Simulation summary

With PBE, we obtain for rhombohedral Na2TaNbO6 (R3) (remark: doubtful: the result may have an error that comes from the set-up or the analysis) an electron effective mass of 0.72 m_e.
Calculations on WMoS2Se2 (P3m1) with LDA yield an electron effective mass of 0.50 m_e.
Calculations on MoWSSe3 (P3m1) (1 + 1 superlattice) with r2SCAN+rVV10 yield an electron effective mass of 0.52 m_e.
Calculations on monoclinic LiGaSeS (P2/m) (m/n superlattice, m = 1, n = 1) with PBEsol yield an electron effective mass of 0.51 m_e.